compound	space group	functional	remark	energy relative to the P6222 phase [meV per atom]
fluorite-type silicon(IV) oxide	-	PW91	doubtful: it includes the strain energy of another functional's geometry	1219
titanium(IV) oxide (TiO2)	P3_221, #154	GFN1-xTB (tight binding)	-	0.00